First-principles data

Task: estimate the r²SCAN with hybrid band edges result for an amorphous AlNbO₄ gate dielectric on 4H-SiC (remark: a learned potential made the glass).
Answer: hole injection barrier 2.78 eV

Q: What does r²SCAN+rVV10 with HSE06 band edges give for trigonal SiO₂(10-10) covered by Ca₂Al₂O₅(010)?
A: The valence band offset E_v(Ca₂Al₂O₅) − E_v(SiO₂) is 2.24 eV and the conduction band offset E_c(Ca₂Al₂O₅) − E_c(SiO₂) is -0.338 eV.

Q: What does r²SCAN+rVV10 give for a HoNiSb(110)/Ba₄Sb₂O(001) stack?
A: The ideal work of separation is 0.843 J m⁻², the smallest cross-interface atomic separation is 2.57 Å and the interface dipole Δ is 0.881 eV.

Task: estimate the r²SCAN+rVV10 result for a CuScS₂(11-20)/AgAlS₂(103) stack.
Answer: ideal work of separation 0.918 J m⁻², smallest cross-interface atomic separation 2.23 Å and interface dipole Δ -1.17 eV

Q: What does r²SCAN+rVV10 give for a TaB₂(10-12)/FeGa₃(001) stack?
A: The smallest cross-interface atomic separation is 2.05 Å and the interface dipole Δ is -0.214 eV.

Q: What does r²SCAN give for monoclinic Ni₂MnTe₃ in P2₁/m?
A: The enthalpy of formation is -0.29 eV per atom.

Q: What does r²SCAN+rVV10 give for a Sr₃P₄(110)/AlInN₂(100) [wurtzite (11-20)] stack?
A: The ideal work of separation is 1.49 J m⁻², the smallest cross-interface atomic separation is 1.76 Å and the interface dipole Δ is -1.01 eV.

Q: What does r²SCAN with HSE06 band edges give for amorphous Al₂O₃ with a MgMo metal gate (remark: a learned potential made the glass; doubtful)?
A: The p-type SBH is 4.96 eV.

Q: What does r²SCAN+rVV10 with HSE06 band edges give for rhombohedral LaAlO₃(11-20) covered by cubic CdSe(110)?
A: The valence band offset E_v(CdSe) − E_v(LaAlO₃) is 1.83 eV and the conduction band offset E_c(CdSe) − E_c(LaAlO₃) is -2.02 eV.

Task: estimate the r²SCAN+rVV10 with HSE06 band edges result for CaS(100) covered by PbS(100).
Answer: valence band offset E_v(PbS) − E_v(CaS) 1.55 eV and conduction band offset E_c(PbS) − E_c(CaS) -1.40 eV

Task: estimate the r²SCAN+rVV10 result for an ErAs(100)/Cu(100) stack, coincidence cell 2.
Answer: ideal work of separation 1.86 J m⁻², smallest cross-interface atomic separation 2.42 Å and ΔΦ (ErAs relative to Cu) -0.533 eV

Task: estimate the r²SCAN+rVV10 with HSE06 band edges result for I-42d SiO2(101) on R-3c IrF3(0001).
Answer: valence band offset E_v(SiO₂) − E_v(IrF₃) -3.45 eV and conduction band offset E_c(SiO₂) − E_c(IrF₃) 1.15 eV

Q: What does r²SCAN+rVV10 give for a bilayer with MoSeTe on top of PtSeTe?
A: The binding energy per unit area is 15.6 meV/Å², the van der Waals gap is 3.90 Å and the interface dipole Δ is -0.108 eV.

Q: What does r²SCAN+rVV10 give for hexagonal Ca₂Cu₃Ga₆ in P-62m?
A: The work of adhesion to sapphire(0001) (r2SCAN+rVV10) is 1.73 J m⁻², the r2SCAN+rVV10 interface energy with α-Al₂O₃(0001) is 1.64 J m⁻² and the r2SCAN+rVV10 ratio of work of adhesion on sapphire(0001) to work of cohesion is 0.69.

Task: estimate the r²SCAN+rVV10 result for Pm-3m LaZn(111) on Fm-3m Rh(111).
Answer: ideal work of separation 3.89 J m⁻², smallest cross-interface atomic separation 2.50 Å and ΔΦ (LaZn relative to Rh) -1.84 eV

Task: estimate the r²SCAN+rVV10 with HSE06 band edges result for BaO(100) covered by RbCl(110).
Answer: valence band offset E_v(RbCl) − E_v(BaO) -2.53 eV and conduction band offset E_c(RbCl) − E_c(BaO) 0.533 eV